Compound  Space group  Case  Functional  Result  experiment
orthorhombic MgIn₂GeN₄  Pmn2₁  -  r2SCAN+rVV10  theoretical density 5.89 g cm⁻³; formation energy ΔE_cp relative to the most competing phases 12 meV/atom; cohesion energy 4.25 eV atom⁻¹  -
tetragonal Ag₁₆GaB₁₅Se₃₂  I4̄  (102) surface plane  r²SCAN  E_surf 0.3 J m-2  -
orthorhombic SrZn₂O₃  Cmc2₁  -  r²SCAN  net magnetic moment μ 0.0 μB/atom  -
InGa2N3  Cmc21  -  r2SCAN+rVV10  atomic volume 13 Å³ per atom  -
monoclinic ordered Ta₀.₅Nb₀.₅O₂  P2₁  -  HSE06  calculated minimum vertical gap between the valence and conduction bands 1.57 eV; calculated band-gap energy (incl. SOC) 1.15 eV; theoretical density 8.03 g cm⁻³; formation energy ΔE_cp relative to the most competing phases 60 meV/atom  -
Mg7ZnGa16Si8As32  I-42m  -  r2SCANh  calculated band-gap energy (incl. SOC) 1.64 eV; theoretical density 4.51 g cm⁻³; formation energy ΔE_cp relative to the most competing phases 13 meV/atom  -
triclinic Sr₇MgRu₈F₄₈  P1  -  HSE06  calculated band-gap energy 2.4 eV  -
monoclinic Ca₅Ge₂N₆  C2/c  (110) surface plane  r²SCAN  E_surf 1.1 J m-2  -
tetragonal ScPt₈  I4/mmm  -  r2SCAN+rVV10  atomic volume 15 Å³ per atom  -
Ti6ON5  C2/m  -  r²SCAN  modulus of elasticity in shear 176 GPa; elastic modulus (E) 435 GPa  -
Ti3Al  P63/mmc  -  r²SCAN  theoretical density 4.28 g cm⁻³; formation energy ΔE_cp relative to the most competing phases -41 meV/atom; cohesion energy 4.71 eV atom⁻¹; total DOS at the Fermi energy 0.53 per eV per atom  density = 4.28 g/cm³ (α2)
BaCaGaF7  P21/c  -  r²SCAN  incompressibility 59 GPa  -